Relaxed structures from a DFT study of RuCl4 adsorbed on Al-terminated RuAl(100) precovered with 4.7 C2H5 per nm²

They can include metastable forms and reference structures, such as a clean host or a free molecule. Learned potentials proposed many of the starting structures, and made any amorphous part.

A slab (Al48C10Cl4H25Ru37), relaxed in rev-vdW-DF2 with the first 48 atoms held:
124
Lattice="10.7907 0 0 -4.1503 9.9606 0 0 0 27.5" pbc="T T F"
Al 0 0 6
Al 4.15 0.83 6
Al 8.3 1.66 6
Al 1.66 2.49 6
Al 5.81 3.32 6
Al -0.83 4.15 6
Al 3.32 4.98 6
Al 7.471 5.81 6
Al 0.83 6.64 6
Al 4.98 7.471 6
Al -1.66 8.3 6
Al 2.49 9.131 6
Ru 2.075 0.415 7.496
Ru 6.225 1.245 7.496
Ru -0.415 2.075 7.496
Ru 3.735 2.905 7.496
Ru 7.886 3.735 7.496
Ru 1.245 4.565 7.496
Ru 5.395 5.395 7.496
Ru -1.245 6.225 7.496
Ru 2.905 7.056 7.496
Ru 7.055 7.886 7.496
Ru 0.415 8.716 7.496
Ru 4.565 9.546 7.496
Al 0 0 8.993
Al 4.15 0.83 8.993
Al 8.3 1.66 8.993
Al 1.66 2.49 8.993
Al 5.81 3.32 8.993
Al -0.83 4.15 8.993
Al 3.32 4.98 8.993
Al 7.471 5.81 8.993
Al 0.83 6.64 8.993
Al 4.98 7.471 8.993
Al -1.66 8.3 8.993
Al 2.49 9.131 8.993
Ru 2.075 0.415 10.489
Ru 6.225 1.245 10.489
Ru -0.415 2.075 10.489
Ru 3.735 2.905 10.489
Ru 7.886 3.735 10.489
Ru 1.245 4.565 10.489
Ru 5.395 5.395 10.489
Ru -1.245 6.225 10.489
Ru 2.905 7.056 10.489
Ru 7.055 7.886 10.489
Ru 0.415 8.716 10.489
Ru 4.565 9.546 10.489
Al 0.012 0.009 11.989
Al 4.151 0.801 11.981
Al 8.301 1.65 11.989
Al 1.646 2.479 11.991
Al 5.817 3.342 11.972
Al -0.858 4.149 12.002
Al 3.309 4.985 11.965
Al 7.5 5.801 11.985
Al 0.85 6.636 11.986
Al 4.978 7.484 11.987
Al -1.675 8.3 11.99
Al 2.49 9.145 11.979
Ru 2.082 0.415 13.523
Ru 6.224 1.315 13.509
Ru -0.446 2.089 13.524
Ru 3.753 2.88 13.462
Ru 1.206 4.565 13.507
Ru 5.403 5.419 13.476
Ru -1.185 6.223 13.529
Ru 2.928 7.067 13.512
Ru 7.03 7.891 13.524
Ru 0.401 8.675 13.512
Ru 4.583 9.551 13.518
Ru 7.85 3.668 13.555
Al 3.31 4.963 14.726
Al 2.479 9.161 14.744
Al 7.512 5.796 14.755
Al 0.01 0.026 14.898
Al 4.169 0.802 14.888
Al 1.669 2.507 14.896
Al -1.677 8.282 14.911
Al -0.857 4.132 15.036
Al 8.307 1.613 15.135
Al 5.731 3.374 15.077
Al 0.892 6.646 15.099
Al 5.014 7.473 15.107
Ru 2.143 0.516 16.715
H 4.02 4.269 16.672
H 7.073 0.322 16.82
H 5.54 5.121 16.805
C 5.112 4.109 16.891
C 7.557 1.31 17.006
H 6.69 1.995 16.968
C -1.106 4.03 17.019
H 8.242 5.695 17.006
Cl 10.626 0.313 17.116
Cl 4.442 0.735 17.126
C 1.154 6.531 17.101
C 4.736 7.467 17.106
Cl 1.885 2.837 17.153
H 1.872 5.698 17.243
H 3.899 6.756 17.228
Cl -1.776 8.148 17.162
H -1.123 2.961 17.277
H 7.532 4.085 17.268
H 2.177 8.483 17.317
H 4.278 8.458 17.279
H -0.227 4.43 17.532
C 8.41 4.703 17.491
H 0.211 6.167 17.527
C 1.598 7.75 17.908
H 6.279 6.267 18.14
C 5.744 7.221 18.234
H 6.505 8.006 18.284
H 0.732 8.296 18.299
C 5.159 3.689 18.362
C 8.028 1.272 18.464
H 4.506 2.833 18.563
H 8.388 4.93 18.573
H 8.637 0.386 18.684
H 8.62 2.154 18.748
H 6.173 3.414 18.685
H 2.242 7.478 18.76
H 4.828 4.518 19.011
H 7.156 1.232 19.141
H 5.233 7.201 19.214

A slab (Al48C10Cl4H25Ru37), relaxed in rev-vdW-DF2 with the first 48 atoms held:
124
Lattice="10.7907 0 0 -4.1503 9.9606 0 0 0 27.5" pbc="T T F"
Al 0 0 6
Al 4.15 0.83 6
Al 8.3 1.66 6
Al 1.66 2.49 6
Al 5.81 3.32 6
Al -0.83 4.15 6
Al 3.32 4.98 6
Al 7.471 5.81 6
Al 0.83 6.64 6
Al 4.98 7.471 6
Al -1.66 8.3 6
Al 2.49 9.131 6
Ru 2.075 0.415 7.496
Ru 6.225 1.245 7.496
Ru -0.415 2.075 7.496
Ru 3.735 2.905 7.496
Ru 7.886 3.735 7.496
Ru 1.245 4.565 7.496
Ru 5.395 5.395 7.496
Ru -1.245 6.225 7.496
Ru 2.905 7.056 7.496
Ru 7.055 7.886 7.496
Ru 0.415 8.716 7.496
Ru 4.565 9.546 7.496
Al 0 0 8.993
Al 4.15 0.83 8.993
Al 8.3 1.66 8.993
Al 1.66 2.49 8.993
Al 5.81 3.32 8.993
Al -0.83 4.15 8.993
Al 3.32 4.98 8.993
Al 7.471 5.81 8.993
Al 0.83 6.64 8.993
Al 4.98 7.471 8.993
Al -1.66 8.3 8.993
Al 2.49 9.131 8.993
Ru 2.075 0.415 10.489
Ru 6.225 1.245 10.489
Ru -0.415 2.075 10.489
Ru 3.735 2.905 10.489
Ru 7.886 3.735 10.489
Ru 1.245 4.565 10.489
Ru 5.395 5.395 10.489
Ru -1.245 6.225 10.489
Ru 2.905 7.056 10.489
Ru 7.055 7.886 10.489
Ru 0.415 8.716 10.489
Ru 4.565 9.546 10.489
Al 0.007 0.025 11.995
Al 4.14 0.809 11.982
Al 8.302 1.649 12
Al 1.651 2.487 12.002
Al 5.818 3.331 11.981
Al -0.844 4.151 11.991
Al 3.298 4.966 11.969
Al 7.493 5.811 11.977
Al 0.849 6.631 11.98
Al 4.989 7.477 11.977
Al -1.674 8.3 11.987
Al 2.49 9.148 11.971
Ru 2.078 0.415 13.528
Ru 6.205 1.296 13.509
Ru -0.441 2.119 13.549
Ru 3.757 2.877 13.492
Ru 7.88 3.705 13.521
Ru 5.394 5.402 13.477
Ru -1.175 6.22 13.525
Ru 2.934 7.06 13.469
Ru 7.036 7.9 13.509
Ru 0.399 8.676 13.5
Ru 4.58 9.535 13.514
Ru 1.177 4.572 13.552
Al 3.297 4.961 14.728
Al 7.501 5.816 14.736
Al 2.483 9.149 14.739
Al -0.006 0.033 14.905
Al 4.166 0.786 14.914
Al 1.663 2.499 14.912
Al -1.68 8.28 14.908
Al 8.275 1.608 15.038
Al 5.82 3.35 15.078
Al 0.923 6.657 15.087
Al 5.012 7.474 15.065
Al -0.898 4.128 15.151
Ru 2.127 0.426 16.724
H 5.025 4.931 16.75
H 4.113 3.43 16.814
C 5.134 3.845 16.914
H 8.383 5.026 16.904
H 2.227 7.754 16.893
C 8.002 1.737 17.011
C -1.332 4.753 17.042
H -0.817 5.728 17.011
C 1.394 7.031 17.02
H 7.306 2.578 17.134
C 4.827 7.292 17.055
Cl 10.635 0.131 17.151
Cl 4.442 0.649 17.162
Cl 1.747 2.731 17.172
H 4.011 6.565 17.165
Cl -1.8 8.074 17.156
H 2.828 9.745 17.264
H 8.962 2.099 17.396
H 4.395 8.236 17.414
H 6.663 6.149 17.526
H 0.588 7.629 17.465
H 2.592 5.268 17.607
C 7.531 0.55 17.846
C 1.844 5.966 18.019
C 5.972 6.882 17.981
H 8.371 0.026 18.322
H 6.586 7.742 18.266
C 5.577 3.626 18.36
H 1.001 5.351 18.355
C -1.191 4.197 18.468
H 5.615 2.56 18.617
H -0.285 3.589 18.599
H 6.565 4.062 18.567
H 6.846 0.848 18.656
H 8.749 3.565 18.749
H 2.299 6.42 18.917
H 5.596 6.419 18.908
H 4.863 4.097 19.059
H -1.148 5.019 19.202

A slab (Al48C10Cl4H25Ru37), relaxed in rev-vdW-DF2 with the first 48 atoms held:
124
Lattice="10.7907 0 0 -4.1503 9.9606 0 0 0 27.5" pbc="T T F"
Al 0 0 6
Al 4.15 0.83 6
Al 8.3 1.66 6
Al 1.66 2.49 6
Al 5.81 3.32 6
Al -0.83 4.15 6
Al 3.32 4.98 6
Al 7.471 5.81 6
Al 0.83 6.64 6
Al 4.98 7.471 6
Al -1.66 8.3 6
Al 2.49 9.131 6
Ru 2.075 0.415 7.496
Ru 6.225 1.245 7.496
Ru -0.415 2.075 7.496
Ru 3.735 2.905 7.496
Ru 7.886 3.735 7.496
Ru 1.245 4.565 7.496
Ru 5.395 5.395 7.496
Ru -1.245 6.225 7.496
Ru 2.905 7.056 7.496
Ru 7.055 7.886 7.496
Ru 0.415 8.716 7.496
Ru 4.565 9.546 7.496
Al 0 0 8.993
Al 4.15 0.83 8.993
Al 8.3 1.66 8.993
Al 1.66 2.49 8.993
Al 5.81 3.32 8.993
Al -0.83 4.15 8.993
Al 3.32 4.98 8.993
Al 7.471 5.81 8.993
Al 0.83 6.64 8.993
Al 4.98 7.471 8.993
Al -1.66 8.3 8.993
Al 2.49 9.131 8.993
Ru 2.075 0.415 10.489
Ru 6.225 1.245 10.489
Ru -0.415 2.075 10.489
Ru 3.735 2.905 10.489
Ru 7.886 3.735 10.489
Ru 1.245 4.565 10.489
Ru 5.395 5.395 10.489
Ru -1.245 6.225 10.489
Ru 2.905 7.056 10.489
Ru 7.055 7.886 10.489
Ru 0.415 8.716 10.489
Ru 4.565 9.546 10.489
Al 4.141 0.822 11.998
Al 8.289 1.663 11.985
Al 1.642 2.471 11.98
Al 5.801 3.304 11.966
Al -0.813 4.149 11.966
Al 3.341 5.004 11.984
Al 7.47 5.816 11.974
Al 0.828 6.639 11.995
Al 4.962 7.486 11.988
Al -1.645 8.328 11.99
Al 2.503 9.111 11.993
Al 6.641 9.946 11.993
Ru 2.073 0.424 13.533
Ru 6.239 1.193 13.513
Ru -0.444 2.043 13.508
Ru 3.685 2.923 13.498
Ru 7.886 3.757 13.472
Ru 1.305 4.566 13.493
Ru 5.418 5.402 13.493
Ru -1.259 6.239 13.481
Ru 7.075 7.865 13.51
Ru 0.463 8.702 13.549
Ru 4.534 9.59 13.546
Ru 2.857 7.037 13.555
Al 5.8 3.291 14.713
Al -0.806 4.154 14.727
Al 4.974 7.488 14.767
Al 4.16 0.855 14.904
Al 1.603 2.482 14.938
Al -1.636 8.315 14.88
Al 6.626 9.927 14.92
Al 8.297 1.736 15.075
Al 3.387 4.997 15.061
Al 7.482 5.846 15.084
Al 0.786 6.596 15.077
Al 2.526 9.126 15.136
Ru 1.91 0.482 16.734
H 0.568 4.756 16.661
H -0.839 5.807 16.784
H 6.907 2.683 16.91
C 0.265 5.797 16.875
H 2.447 7.541 16.944
C 7.737 1.947 16.996
H 8.142 4.442 16.992
H 6.442 4.772 17.022
C 3.761 4.883 17.039
C 7.427 5.28 17.016
Cl 4.156 1.232 17.143
H 4.433 4.007 17.121
H 5.004 6.73 17.074
Cl -1.472 8.271 17.112
H 1.116 8.645 17.114
C 2.218 8.617 17.056
H 7.211 1.002 17.184
Cl 1.145 2.644 17.206
Cl 6.356 9.592 17.168
H 2.855 4.561 17.571
C 4.383 6.081 17.744
H 9.21 3.193 18.074
C 8.574 2.308 18.224
H 3.627 6.74 18.179
C 0.63 6.07 18.336
C 7.603 5.995 18.359
H 7.078 6.959 18.409
C 2.769 9.081 18.407
H 3.863 9.202 18.409
H 9.246 1.486 18.501
H 1.709 5.979 18.514
H 5.061 5.788 18.557
H -2.131 6.19 18.576
H 6.48 0.078 18.719
H 0.331 7.078 18.653
H 0.131 5.35 19.008
H 7.929 2.515 19.096
H 7.227 5.363 19.183
H 2.519 8.356 19.201

A slab (Al48C10H25Ru36), relaxed in rev-vdW-DF2 with the first 48 atoms held:
119
Lattice="10.7907 0 0 -4.1503 9.9606 0 0 0 27.5" pbc="T T F"
Al 0 0 6
Al 4.15 0.83 6
Al 8.3 1.66 6
Al 1.66 2.49 6
Al 5.81 3.32 6
Al -0.83 4.15 6
Al 3.32 4.98 6
Al 7.471 5.81 6
Al 0.83 6.64 6
Al 4.98 7.471 6
Al -1.66 8.3 6
Al 2.49 9.131 6
Ru 2.075 0.415 7.496
Ru 6.225 1.245 7.496
Ru -0.415 2.075 7.496
Ru 3.735 2.905 7.496
Ru 7.886 3.735 7.496
Ru 1.245 4.565 7.496
Ru 5.395 5.395 7.496
Ru -1.245 6.225 7.496
Ru 2.905 7.056 7.496
Ru 7.055 7.886 7.496
Ru 0.415 8.716 7.496
Ru 4.565 9.546 7.496
Al 0 0 8.993
Al 4.15 0.83 8.993
Al 8.3 1.66 8.993
Al 1.66 2.49 8.993
Al 5.81 3.32 8.993
Al -0.83 4.15 8.993
Al 3.32 4.98 8.993
Al 7.471 5.81 8.993
Al 0.83 6.64 8.993
Al 4.98 7.471 8.993
Al -1.66 8.3 8.993
Al 2.49 9.131 8.993
Ru 2.075 0.415 10.489
Ru 6.225 1.245 10.489
Ru -0.415 2.075 10.489
Ru 3.735 2.905 10.489
Ru 7.886 3.735 10.489
Ru 1.245 4.565 10.489
Ru 5.395 5.395 10.489
Ru -1.245 6.225 10.489
Ru 2.905 7.056 10.489
Ru 7.055 7.886 10.489
Ru 0.415 8.716 10.489
Ru 4.565 9.546 10.489
Al 0.001 0.008 11.973
Al 4.166 0.828 11.969
Al 8.304 1.66 12
Al 1.654 2.497 11.973
Al 5.827 3.334 11.996
Al -0.854 4.149 12.003
Al 3.315 4.979 11.969
Al 7.489 5.793 11.995
Al 0.83 6.64 11.983
Al 4.98 7.462 11.988
Al -1.676 8.282 11.974
Al 2.485 9.152 11.971
Ru 2.082 0.412 13.507
Ru 6.252 1.302 13.548
Ru -0.44 2.1 13.534
Ru 3.759 2.901 13.498
Ru 1.204 4.592 13.52
Ru 5.401 5.397 13.518
Ru 2.904 7.069 13.492
Ru 7.017 7.874 13.529
Ru 0.406 8.695 13.495
Ru 4.568 9.531 13.502
Ru 7.888 3.685 13.596
Ru -1.2 6.202 13.552
Al 1.662 2.512 14.75
Al 3.301 4.981 14.731
Al 2.483 9.157 14.749
Al -0.007 0.014 14.774
Al 4.177 0.814 14.769
Al 7.491 5.794 14.785
Al -1.679 8.274 14.769
Al 8.324 1.6 15.095
Al 5.792 3.355 15.095
Al -0.839 4.145 15.106
Al 0.874 6.677 15.067
Al 4.933 7.453 15.054
H 2.363 8.759 16.935
H 5.914 9.643 16.902
C 8.507 1.223 17.084
H 3.938 1.748 17.102
C 5.46 3.337 17.093
C -0.589 4.145 17.106
C 1.118 6.94 17.064
C 4.903 7.236 17.065
H 6.706 6.012 17.188
H 4.793 4.189 17.327
H 0.429 4.529 17.285
H 4.189 6.416 17.274
H 7.691 0.535 17.368
H -0.103 1.286 17.389
H -0.556 3.098 17.434
H 1.888 6.224 17.407
H 0.66 9.051 17.372
C 9.836 0.596 17.503
C 1.494 8.344 17.508
H 5.573 1.213 17.578
H 6.402 3.55 17.627
H -1.746 5.94 17.625
H 0.193 6.657 17.585
H 6.979 7.716 17.591
H 4.472 8.12 17.564
C 4.861 2.049 17.651
H 8.329 2.139 17.671
C 6.251 6.891 17.688
H 8.203 4.418 17.936
C -1.599 4.901 17.968
H 9.856 0.234 18.547
H 1.823 8.409 18.561
H 4.556 2.123 18.709
H 6.194 6.622 18.758
H -1.303 4.955 19.031
